Simulation summary

## Ca₅Bi₂O₂ [P4/mmm], biaxial ε∥ = +1.2%, (001) plane
r²SCAN results
onset of strong absorption (10 per μm): 1.883 eV
reflectance at 589 nm: 29.44 %
refractive index at 589 nm: 3.223
extinction coefficient at 589 nm: 0.661
refractive index at 193 nm: 1.295
extinction coefficient at 193 nm: 1.688

## MoPt2Se4Te2 [Cm]
rev-vdW-DF2 results
spin polarisation near the Fermi level: -7.59 %
largest spin moment on one atom: 0.613 μB

## IrCo6Pt5 [Cmmm]
N12 results
calculated band gap: 0.00 eV

## C₄H₂₀B₄Br₂N₂O₆ [P-1], at 3 GPa
MACE-MPA-0+D3(BJ) (machine-learned potential) results
bulk modulus: 30 GPa

## K₂ScTlBr₆ [R3], in the K₂ScTlCl₆ lattice
HSE results
calculated band gap: 3.94 eV

## Pd4Co5Ni [P-6m2]
GGA-PBEsol results
density: 10.53 g/cm³
mean distance to the nearest neighbour: 2.489 Å
lattice constant a: 2.613 Å
lattice constant c: 20.77 Å
mean distance from the Pd site to its 12 nearest neighbours: 2.660 Å

## RuPtAgAl [F-43m]
rVV10 results
volume: 15.8 Å³/atom

## SnGe₅SeTe₅ [Cm], -3% [001] uniaxial strain
r²SCAN results
lattice constant a: 23.50 Å
lattice constant b: 4.227 Å
lattice constant c: 7.051 Å
density: 5.912 g/cm³
mean distance to the nearest neighbour: 2.751 Å
shortest distance from Sn to its first shell of neighbours: 2.815 Å

## Cu₆MgGe [Cmmm], P4/mmm site ordering
DFT-LDA results
density of states within about 0.4 eV of the Fermi level: 0.293 states/eV per atom

## V7Mn [I4/mmm]
MACE-MPA-0 (machine-learned potential) results
volume: 12.9 Å³/atom

## Ba₂InP₂ [Cmc2₁], biaxial ε∥ = +0.5%, (001) plane
DFT-LDA results
remark: doubtful
density of states within about 0.2 eV of the Fermi level: 0.309 states/eV per atom

## ScHfTi₅Nb [Amm2]
r²SCAN results
calculated band gap: 0.00 eV